Task: estimate the DFT-LDA result for BeHg₃Te₄ in P4̄3m, #215 (remark: doubtful: it includes the strain energy of another functional's geometry).
Answer: energy of mixing from HgTe and BeTe in the F-43m structure 29.92 meV/atom

Q: What does WC give for Be₃HgTe₄ in P4̄3m, #215 (remark: doubtful: it includes the strain energy of another functional's geometry)?
A: The energy of mixing from HgTe and BeTe in the F-43m structure is 57.59 meV/atom.